Simulation summary

Calculations on Pd2RhTe6 (C2/m) with r²SCAN+rVV10 yield a formation energy per atom of -0.33 eV/atom.